Calculated properties

reduced-density amorphous InGaZnO$_4$ (ρ = 4.75 g cm⁻³), In atom (neighbours O at 2.01, 2.05, 2.06 and 2.06 Å; nearest metal Ga at 3.16 Å; 3.16 Å from the defect) at an O vacancy (charge +1; the missing O was bonded to 1 In and 1 Ga; nearest metals Ga at 1.9 Å, In at 1.9 Å, In at 3.2 Å, Zn at 3.5 Å and Zn at 3.9 Å) | HSE06 on r2SCAN geometries (remark: a learned potential made the glass; this form is never the stable one in HSE06) | s-orbital spin population in the atom's PAW sphere: -0.001 electrons | p-projected spin density integrated over the atomic PAW sphere: -0.001 electrons | d-orbital spin population in the atom's PAW sphere: 0.000 electrons
amorphous Ga-Zn oxide (Ga:Zn = 5:1), Ga atom (neighbours O at 1.87, 1.91, 1.96 and 2.02 Å; H at 1.75 Å; nearest metal Ga at 2.95 Å; 1.75 Å from the defect) at an O vacancy holding one H (charge 0; as H on metal; the missing O was bonded to 3 Ga; nearest metals Ga at 1.3 Å, Ga at 1.7 Å, Ga at 2.8 Å, Ga at 3.3 Å and Ga at 3.5 Å) | LAK on r2SCAN geometries (remark: a learned potential made the glass; this form is never the stable one in HSE06) | s-orbital spin population in the atom's PAW sphere: 0.041 electrons | p-projected spin density integrated over the atomic PAW sphere: 0.042 electrons | d-orbital spin population in the atom's PAW sphere: 0.009 electrons
amorphous In-Zn oxide (In:Zn = 1:1), Zn atom (neighbours O at 1.96, 1.98, 2.00 and 2.14 Å; H at 1.72 Å; nearest metal In at 3.06 Å; 1.72 Å from the defect) at interstitial H (charge 0; as H on metal; nearest metals Zn at 1.7 Å, Zn at 1.9 Å, Zn at 2.5 Å, Zn at 3.1 Å and Zn at 3.1 Å) | r2SCAN meta-GGA (remark: a learned potential made the glass; the structure isn't a minimum in HSE06; this form is never the stable one in HSE06) | s-orbital spin population in the atom's PAW sphere: -0.007 electrons | p-projected spin density integrated over the atomic PAW sphere: 0.002 electrons | d-orbital spin population in the atom's PAW sphere: 0.072 electrons
amorphous InGaZnO_x (In/Ga/Zn molar ratio 2/3/1), Ga atom (neighbours O at 1.85, 1.88 and 1.91 Å; nearest metal Ga at 3.00 Å; 2.28 Å from the defect) with the most spin in its sphere at an O vacancy holding one H (charge 0; as H on metal; the missing O was bonded to 1 In, 1 Ga and 1 Zn; nearest metals In at 1.9 Å, Zn at 2.1 Å, Ga at 2.3 Å, In at 3.3 Å and In at 3.4 Å) | HSE06 on r2SCAN geometries (remark: a learned potential made the glass; it may ionize in a larger cell; this form is never the stable one in HSE06) | s-orbital spin population in the atom's PAW sphere: 0.177 electrons | p-projected spin density integrated over the atomic PAW sphere: 0.135 electrons | d-orbital spin population in the atom's PAW sphere: 0.001 electrons
amorphous In-Zn oxide (In:Zn = 1:5), In atom (neighbours O at 2.08, 2.17, 2.18, 2.23, 2.26 and 2.31 Å; nearest metal Zn at 2.85 Å; 4.32 Å from the defect) at an O vacancy (charge +1; the missing O was bonded to 2 In and 2 Zn; nearest metals Zn at 2.0 Å, In at 2.3 Å, Zn at 2.5 Å, In at 2.9 Å and Zn at 3.3 Å) | HSE06 on r2SCAN geometries (remark: a learned potential made the glass; it may ionize in a larger cell; this form is never the stable one in HSE06) | s-orbital spin population in the atom's PAW sphere: 0.007 electrons | p-projected spin density integrated over the atomic PAW sphere: 0.002 electrons | d-orbital spin population in the atom's PAW sphere: 0.000 electrons
amorphous InGaZnO_x (In/Ga/Zn molar ratio 1/1/2), Zn atom (neighbours O at 1.86, 1.88 and 2.00 Å; nearest metal Zn at 3.00 Å; 1.99 Å from the defect) at an O vacancy (charge +1; the missing O was bonded to 2 In and 2 Zn; nearest metals Zn at 2.0 Å, In at 2.1 Å, In at 2.3 Å, Zn at 2.5 Å and In at 3.2 Å) | HSE06 on r2SCAN geometries (remark: a learned potential made the glass; this form is never the stable one in HSE06) | s-orbital spin population in the atom's PAW sphere: 0.010 electrons | p-projected spin density integrated over the atomic PAW sphere: 0.017 electrons | d-orbital spin population in the atom's PAW sphere: 0.011 electrons
amorphous InGaZnO_x (In/Ga/Zn molar ratio 1/1/4), In atom (neighbours O at 2.07, 2.08, 2.10, 2.15 and 2.19 Å; nearest metal Ga at 2.86 Å; 2.41 Å from the defect) at an O vacancy (charge +1; the missing O was bonded to 1 In and 3 Zn; nearest metals Zn at 1.7 Å, Zn at 1.7 Å, Zn at 1.9 Å, In at 2.4 Å and Ga at 3.6 Å) | LAK on r2SCAN geometries (remark: a learned potential made the glass; this form is never the stable one in HSE06) | s-orbital spin population in the atom's PAW sphere: -0.002 electrons | p-projected spin density integrated over the atomic PAW sphere: -0.002 electrons | d-orbital spin population in the atom's PAW sphere: 0.002 electrons
amorphous indium-gallium oxide (1:2 In:Ga), Ga atom (neighbours O at 1.85, 1.87 and 1.89 Å; nearest metal In at 2.91 Å; 1.8 Å from the defect) with the most spin in its sphere at an O vacancy (charge +1; the missing O was bonded to 1 In and 2 Ga; nearest metals Ga at 1.8 Å, Ga at 2.0 Å, In at 2.3 Å, In at 3.3 Å and Ga at 3.5 Å) | r2SCAN meta-GGA (remark: a learned potential made the glass; it may ionize in a larger cell; this form is never the stable one in HSE06) | s-orbital spin population in the atom's PAW sphere: 0.124 electrons | p-projected spin density integrated over the atomic PAW sphere: 0.095 electrons | d-orbital spin population in the atom's PAW sphere: 0.000 electrons